DFT results

formula  symmetry  case  functional  remark  result  measured
Sb2AsS2  C2/m  B substituting for As, 1 in 6  HLE17  -  theoretical widest gap near the Fermi level 0.831 eV; theoretical gap between filled and empty levels 0.831 eV  -
SnGe5SeTe5  P1  -  PBEsol  -  theoretical widest gap near the Fermi level 0.388 eV; theoretical gap between filled and empty levels 0.388 eV  -
Sr2MnWO6  P21/c  neutral Sr vacancy, 40-atom cell  GAM  not the ground state  theoretical widest gap near the Fermi level 0.540 eV; theoretical gap between filled and empty levels 0.000 eV  -
ZnS  Cm  -  MS0  -  theoretical widest gap near the Fermi level 2.727 eV; theoretical gap between filled and empty levels 2.727 eV  ZnS (sphalerite, F-43m): band gap 3.6 eV
CrPO4F  C2/c  -  HSE06  doubtful  theoretical widest gap near the Fermi level 1.308 eV  -
W3MoSe7Te  Pm  -  HSE06+D3(BJ)  -  theoretical widest gap near the Fermi level 1.101 eV; theoretical gap between filled and empty levels 1.101 eV  -
ZnGeO3  Pnma  -  r²SCAN+D3(BJ)-ATM  -  theoretical widest gap near the Fermi level 2.825 eV; theoretical gap between filled and empty levels 2.825 eV  -
Cd2GeSe4  I-42m  neutral Se vacancy, 35-atom cell  HSE06  -  theoretical widest gap near the Fermi level 2.203 eV; theoretical gap between filled and empty levels 2.203 eV  -
CdZn3Te4  P1  -  WC  -  theoretical widest gap near the Fermi level 1.014 eV; theoretical gap between filled and empty levels 1.014 eV  -
Mg2Cd3S5  R-3m  Al_Cd defect (site 2 of 2), 1 in every 9 substituted  SG4  -  theoretical widest gap near the Fermi level 1.056 eV; theoretical gap between filled and empty levels 0.000 eV  -
CsNaPbF6  P312  V_F^0 defect, supercell of 27 atoms  DD-r²SCANH  doubtful  theoretical widest gap near the Fermi level 4.944 eV  -
Cd3Zn3S2Se4  Pm  Br substituting for S (next to 2 Cd and 2 Zn), 1 in 4  HSE06  -  theoretical widest gap near the Fermi level 1.513 eV; theoretical gap between filled and empty levels 0.000 eV  -